DFT results

- amorphous HfO2 with 6.7×10¹⁴ OH/cm², reaction O-H* + HfCp(OMe)3 → O-Hf(OMe)3* + CpH (HfCp(OMe)3 = (cyclopentadienyl)trimethoxohafnium) at a full inhibitor layer of bis(dimethylamino)dimethylsilane (bound by SiMe2(NMe2)2 + H* → SiC4H12N* + C2H7N; 1.7 per nm²), less one molecule per cell,, supercell area 1.19 nm², p_gas = 10 Pa: transition-state theory on ωB97M-V//r2SCAN+rVV10 (remark: not checked against measurements; a higher saddle may lie on the way; one patch of a glass that a learned potential made; with estimated vibrations) base-10 logarithm of the per-site net rate in s⁻¹ at 150 °C, assuming no competing reactions -5.2, base-10 logarithm of the per-site net rate in s⁻¹ at 250 °C, assuming no competing reactions -1.7, base-10 logarithm of the per-site net rate in s⁻¹ at 350 °C, assuming no competing reactions -1.8
- amorphous Al2O3 with 7.2×10¹⁴ OH/cm², reaction C3H7Cl2OSi* + H2 → C3H8Cl2OSi + H* at a full inhibitor layer of trichloro(propyl)silane (bound by Si(nPr)Cl3 + H* → SiC3H7Cl2* + HCl; 2.7 per nm²), supercell area 1.11 nm², p_gas = 10 Pa: transition-state theory on ωB97M-V//r2SCAN+rVV10 (remark: r2SCAN+rVV10 missed its lab check on layers' densities and losses; one patch of a glass that a learned potential made; the loss may only thin the layer; the slab has a lower form; with estimated vibrations) base-10 logarithm of the per-site net rate in s⁻¹ at 150 °C, assuming no competing reactions -24.0, base-10 logarithm of the per-site net rate in s⁻¹ at 250 °C, assuming no competing reactions -18.9, base-10 logarithm of the per-site net rate in s⁻¹ at 350 °C, assuming no competing reactions -15.5, base-10 logarithm of the per-site net rate in s⁻¹ at 450 °C, assuming no competing reactions -13.1
- clean (0001) facet of Ru, reaction [C6H5N]H* + Ti(NMe2)4 → [C6H5N]Ti(NMe2)3* + HNMe2 (Ti(NMe2)4 = tetrakis(dimethylamido)titanium) at a full inhibitor layer of aniline (bound by aniline → C6H6N* + ½ H2; 1.9 per nm²), supercell area 1.57 nm², p_gas = 10 Pa: transition-state theory on optB88-vdW//r2SCAN+rVV10 (remark: not checked against measurements; with estimated vibrations) base-10 logarithm of the per-site net rate in s⁻¹ at 150 °C, assuming no competing reactions -0.2, base-10 logarithm of the per-site net rate in s⁻¹ at 250 °C, assuming no competing reactions -1.5, base-10 logarithm of the per-site net rate in s⁻¹ at 350 °C, assuming no competing reactions -2.3
- a-Si3N4 with 4.3 NH2/nm² and 4.3 NH/nm², reaction [C4H10N]H* + Ru(EtCp)2 → [C4H10N]Ru(EtCp)* + EtCpH (Ru(EtCp)2 = bis(ethylcyclopentadienyl)ruthenium) at a full inhibitor layer of butylamine (bound by BuNH2 → C4H11N*; 1.7 per nm²), supercell area 1.16 nm², p_gas = 10 Pa: transition-state theory on HSE06-D3(BJ)//r2SCAN+rVV10 (remark: not checked against measurements; a spectator ligand has slipped on or left its metal; an unconfirmed saddle; its edge-sharing tetrahedra may be unusually reactive; one patch of a glass that a learned potential made; other bonds change too; the slab has a lower form; with estimated vibrations) base-10 logarithm of the per-site net rate in s⁻¹ at 150 °C, assuming no competing reactions -32.6, base-10 logarithm of the per-site net rate in s⁻¹ at 250 °C, assuming no competing reactions -26.7, base-10 logarithm of the per-site net rate in s⁻¹ at 350 °C, assuming no competing reactions -22.6
- amorphous SiO2 with 4.1×10¹⁴ OH/cm², reaction O-H* + Ru(acac)3 → O-Ru(acac)2* + Hacac (Ru(acac)3 = tris(acetylacetonato)ruthenium) at a full inhibitor layer of (dimethylamino)trimethylsilane (bound by SiMe3(NMe2) + H* → SiC3H9* + C2H7N; 2.8 per nm²), supercell area 1.45 nm², p_gas = 10 Pa: transition-state theory on rev-vdW-DF2//r2SCAN+rVV10 (remark: not checked against measurements; crowded by its periodic images; from a constrained structure, not a true saddle; one patch of a glass that a learned potential made; the final products' energy is unknown; the slab has a lower form; with estimated vibrations) base-10 logarithm of the per-site net rate in s⁻¹ at 150 °C, assuming no competing reactions -44.7, base-10 logarithm of the per-site net rate in s⁻¹ at 250 °C, assuming no competing reactions -37.1, base-10 logarithm of the per-site net rate in s⁻¹ at 350 °C, assuming no competing reactions -32.0
- AlN(0001), with NH2 on three in four of the top Al atoms and NH3 on the rest, reaction N-H* + MoOF4 → N-MoF4(OH)*, 1.00 nm² cell, gas at 10 Pa: transition-state theory on r2SCAN+rVV10 (remark: this method missed its lab check on sticking probabilities; a lower path may exist; includes a surface proton's move; other bonds change too; the polar slab has an unscreened field; the product can fall back, so it assumes a further step that takes 1 s; with estimated vibrations) base-10 logarithm of the per-site net rate in s⁻¹ at 150 °C, assuming no competing reactions 0.6, base-10 logarithm of the per-site net rate in s⁻¹ at 250 °C, assuming no competing reactions -2.0, base-10 logarithm of the per-site net rate in s⁻¹ at 350 °C, assuming no competing reactions -3.8, base-10 logarithm of the per-site net rate in s⁻¹ at 450 °C, assuming no competing reactions -5.0
- clean (110) facet of Mo, reaction MoOCl4 → MoOCl3* + Cl* at a full inhibitor layer of ethanol (bound by EtOH → C2H5O* + ½ H2; 5.9 per nm²), supercell area 1.54 nm², p_gas = 10 Pa: transition-state theory on r2SCAN+rVV10 (remark: not checked against measurements; a product has no bond to the surface, and might desorb; an upper limit; the adsorbed precursor is ionized, so this holds only at about one per cell; the inhibitors move aside, over an unknown barrier; with estimated vibrations) base-10 logarithm of the per-site net rate in s⁻¹ at 250 °C, assuming no competing reactions 4.2, base-10 logarithm of the per-site net rate in s⁻¹ at 400 °C, assuming no competing reactions 4.1, base-10 logarithm of the per-site net rate in s⁻¹ at 550 °C, assuming no competing reactions 4.1
- clean (110) facet of W, reaction Ru(tmm)(CO)3 → C7H5O3Ru* + H* (by C-H scission; Ru(tmm)(CO)3 = tricarbonyl(trimethylenemethane)ruthenium) at a full inhibitor layer of acetylacetone (enol) (bound by Hacac → C5H7O2* + ½ H2; 2.7 per nm²), less one molecule per cell,, supercell area 1.48 nm², p_gas = 10 Pa: transition-state theory on r2SCAN+rVV10 (remark: not checked against measurements; assumes that the H is carried off; with estimated vibrations) base-10 logarithm of the per-site net rate in s⁻¹ at 150 °C, assuming no competing reactions 4.2, base-10 logarithm of the per-site net rate in s⁻¹ at 250 °C, assuming no competing reactions 4.2, base-10 logarithm of the per-site net rate in s⁻¹ at 350 °C, assuming no competing reactions 4.1
- clean (111) facet of Cu, reaction Ru(EtCp)(NC4H4) → Ru(EtCp)* + NC4H4* (Ru(EtCp)(NC4H4) = (ethylcyclopentadienyl)(pyrrolyl)ruthenium), supercell area 0.88 nm², p_gas = 10 Pa: transition-state theory on optB88-vdW//r2SCAN+rVV10 (remark: r2SCAN+rVV10 missed its lab check on sticking probabilities; a lower, reacted state exists; crowded by its periodic images; the product can fall back, so it assumes a further step that takes 1 s) base-10 logarithm of the per-site net rate in s⁻¹ at 150 °C, assuming no competing reactions -5.8, base-10 logarithm of the per-site net rate in s⁻¹ at 250 °C, assuming no competing reactions -5.0, base-10 logarithm of the per-site net rate in s⁻¹ at 350 °C, assuming no competing reactions -6.1, base-10 logarithm of the per-site net rate in s⁻¹ at 450 °C, assuming no competing reactions -7.0
- bare TiN(100), reaction MoF6 → MoF5* + F* at a full inhibitor layer of acetic acid (bound by AcOH → C2H3O2* + ½ H2; 5.6 per nm²), 1.78 nm² cell, gas at 10 Pa: transition-state theory on optB88-vdW//r2SCAN+rVV10 (remark: not checked against measurements; each molecule is taken to wait as the bound ion; from a constrained structure, not a true saddle; its electronic state is in doubt; other bonds change too; the adsorbed precursor is ionized, so this holds only at about one per cell; the inhibitors move aside, over an unknown barrier; the product can fall back, so it assumes a further step that takes 1 s; the top may be a constrained point on the way into the layer; with estimated vibrations) base-10 logarithm of the per-site net rate in s⁻¹ at 250 °C, assuming no competing reactions -3.0, base-10 logarithm of the per-site net rate in s⁻¹ at 400 °C, assuming no competing reactions -2.3, base-10 logarithm of the per-site net rate in s⁻¹ at 550 °C, assuming no competing reactions -4.0